DFT results

## B1 InSe
GGA-PBE results
remark: doubtful: it includes the strain energy of another functional's geometry
energy difference ΔE with respect to the R3m phase: 80.36 meV/atom

## zinc blende ZnS
PBE+D3(BJ) results
remark: doubtful: it includes the strain energy of another functional's geometry
energy difference ΔE with respect to the R3m phase: -1.22 meV/atom

## 3C-SiC (space group F-43m)
optB88-vdW results
remark: doubtful: it includes the strain energy of another functional's geometry
energy difference ΔE with respect to the R3m phase: -1.30 meV/atom

## trigonal ZnGeN₂ (space group P3m1, no. 156)
PET-MAD-S 1.6+D3(BJ) (machine-learned potential) results
energy difference ΔE with respect to the R3m phase: 8.68 meV/atom

## CuI (space group P3m1)
DFT-LDA results
energy difference ΔE with respect to the R3m phase: -44.01 meV/atom

## trigonal Cd₂SeTe (space group P3m1, no. 156)
GGA-PBE results
remark: doubtful: it includes the strain energy of another functional's geometry
energy difference ΔE with respect to the R3m phase: 2.58 meV/atom

## BiSb (space group F-43m)
PET-OMat-S (machine-learned potential) results
energy difference ΔE with respect to the R3m phase: 238.9 meV/atom

## tetragonal CuAsSe₂ (space group P4̄m2, no. 115)
GGA-PBE results
remark: doubtful: it includes the strain energy of another functional's geometry
energy difference ΔE with respect to the R3m phase: 11.41 meV/atom

## GaSe (space group Fm-3m)
r2SCAN+rVV10 results
remark: doubtful: it includes the strain energy of another functional's geometry
energy difference ΔE with respect to the R3m phase: 258.8 meV/atom

## hexagonal GeSe (space group P6₃mc, no. 186)
PET-OMat-S (machine-learned potential) results
remark: doubtful: it includes the strain energy of another functional's geometry
energy difference ΔE with respect to the R3m phase: 102.3 meV/atom

## orthorhombic PbTiO₃ (space group Amm2, no. 38)
GGA-PBEsol results
energy difference ΔE with respect to the R3m phase: -0.93 meV/atom

## MgZnO2 (space group P3m1)
PW91 results
remark: doubtful: it includes the strain energy of another functional's geometry
energy difference ΔE with respect to the R3m phase: -20.87 meV/atom